compound, space group, case, functional, result
TiFeS2, P-3m1, -, DFT-PBE, average DOS within approximately ±0.2 eV of the Fermi level 0.757 states/eV per atom; average electron speed at the Fermi level 2.488 10⁵ m/s; spin polarisation near the Fermi level -57.28 %; highest spin magnetic moment among all atomic sites 2.589 μB
WSiC2, R3m, -, DFT-PBEsol, average DOS within approximately ±0.2 eV of the Fermi level 0.389 states/eV per atom; average electron speed at the Fermi level 3.444 10⁵ m/s
Ta2NbCN2, Amm2, "(010) surface, 18.5 Å film", DFT-r2SCAN, average DOS within approximately ±0.2 eV of the Fermi level 0.338 states/eV per atom
MnSe, -, "(001) film, about 10 Å thick", DFT-PBE, average DOS within approximately ±0.2 eV of the Fermi level 0.751 states/eV per atom; spin polarisation near the Fermi level -23.41 %; highest spin magnetic moment among all atomic sites 3.811 μB